Simulation summary

ordered Ga0.375Al0.625As (space group #6), neutral As on the Ga site (site 2 of 3), 64-site supercell, all Δμ = 0 relative to the elemental phases; r2SCAN+D3(BJ) (remark: doubtful: it includes the strain energy of another functional's geometry); formation enthalpy 2.38 eV
Hf2Ta2C3 (space group #160), neutral Ta-site vacancy (3-fold site), 28-site supercell, all Δμ = 0 relative to the elemental phases; r2SCAN+SOC (remark: doubtful: it includes the strain energy of another functional's geometry); formation enthalpy 4.42 eV
VCo7 (space group #225), neutral vanadium-site vacancy, in the cobalt-rich limit, using a cell of 32 atoms; r2SCAN+rVV10 (remark: doubtful); formation enthalpy 1.52 eV
ordered InP0.75As0.25 (space group #156), neutral P on the As site, 32-site supercell, all Δμ = 0 relative to the elemental phases; mBEEF (remark: doubtful: it includes the strain energy of another functional's geometry); formation enthalpy 0.01 eV